Computed values

DFT (LDA) run on CaFe2As2 [I4/mmm], on the lattice of BaFe2As2 finished: net magnetic moment μ = 0.9 μB per atom
DFT-PBE run on Sn8Cu3Au5 [C2/m], biaxially strained by +0.75% in the (001) plane finished: atomic volume = 22 Å3/atom